1. alpha-cristobalite SiO2 (101) surface carrying 4.9 × 10¹⁴ single silanols/cm², band of the bend of OH bonded to Si (mixed with the bend of CH bonded to two C and Hf; Si-O stretch of O bonded to Hf and Si; the higher in wavenumber of 2 such; one mode per cell) at the reacting site after the step O-H* + Hf(MeCp)2Me(OMe) → O-Hf(MeCp)2(OMe)* + CH4, slab model with a cell area of 1.6 nm²: DFT-PBEsol (remark: not checked against measurements; another conformer than in r2SCAN+rVV10; the product may have lower forms) absolute IR intensity A per cell (E-field perpendicular to the surface) 45 km/mol